Computed values

scandium lead niobium oxide ScPb2NbO6 (space group Pmm2) by mBJ (remark: doubtful) -> electron band mass 1.20 mₑ
yttria (Y2O3) (space group R-3c), under biaxial strain of -1.6% in the (11-20) plane by WC -> electron band mass 0.50 mₑ
Mo4S7Se (space group Cm) by DFT-LDA (remark: doubtful) -> electron band mass 0.63 mₑ
LuGa2AlO6 (space group R3) by DFT (PBE) -> electron band mass 0.30 mₑ
magnesium zirconium tin oxide Mg2ZrSnO6 (space group P4/mmm) by AM05 -> electron band mass 0.26 mₑ
wurtzite MgO (space group P63mc), on the lattice of ZnO by DFT (PBEsol) -> electron band mass 0.34 mₑ
lead hafnium tin oxide Pb2HfSnO6 (space group P4/mmm), under 5 GPa pressure by r2SCAN meta-GGA -> electron band mass 0.29 mₑ
anatase-type stannic oxide (space group I4_1/amd) by DFT (PBEsol) -> electron band mass 0.21 mₑ [measured: SnO2 (P42/mnm): electron mass = 0.3 m_e (density-of-states)]